- MgBe in Pmma: r²SCAN+D4 (remark: doubtful: it includes the strain energy of another functional's geometry) ΔE$_{mix}$ vs. P63/mmc Be and P63/mmc Mg 329.8 meV/atom
- MgBe7 in P-6m2: PET-OMAD-S (machine-learned potential) (remark: doubtful: the cell and its end members may not have kept one structure) ΔE$_{mix}$ vs. P63/mmc Be and P63/mmc Mg 246.6 meV/atom